{"formula": "ZrVNiSi3", "sg": "Amm2", "xc": "WC", "density of electronic states g(E) within roughly 0.2 eV on either side of the Fermi level [states/eV per atom]": 0.764}